Computed values

r2SCAN+rVV10 gives tetragonal (P42/nmc) Hf0.75Zr0.25O2 with Si on 3.12% of the cation sites (stress-free, one quasi-random Hf23Zr8SiO64 cell) (remark: the tetragonal cell is distorted, and is tetragonal only on average) an effective coordination of O atoms of 3.1 and a mean bond distance of O to its bonded neighbours of 2.101 Å.
r2SCAN+rVV10 gives polar orthorhombic (Pca21) Hf0.5Zr0.5O2 with Ti on 12.5% of the cation sites (clamped to the polar phase's (111) plane at +2% biaxial strain, in its own lowest orientation, one quasi-random Hf14Zr14Ti4O64 cell) an effective coordination of O atoms of 3.2 and a mean bond distance of O to its bonded neighbours of 2.110 Å.
r2SCAN+rVV10 gives Ga-substituted Pbca Hf₀.₂₅Zr₀.₇₅O₂ (antipolar orthorhombic), Ga/(all cations) = 12.5%, compensating O vacancy site fraction = 3.12% (stress-free, one quasi-random Zr21Hf7Ga4O62 cell) an effective coordination of O atoms of 3.3 and a mean bond distance of O to its bonded neighbours of 2.116 Å.
r2SCAN+rVV10 gives antipolar orthorhombic (Pbca) Hf0.5Zr0.5O2 with Er on 6.25% of the cation sites and compensating vacancies on 1.56% of the O sites (clamped to the polar phase's (001) plane at -2% biaxial strain, in its own lowest orientation, one quasi-random Hf15Zr15Er2O63 cell) an effective coordination of O atoms of 3.4 and a mean bond distance of O to its bonded neighbours of 2.141 Å.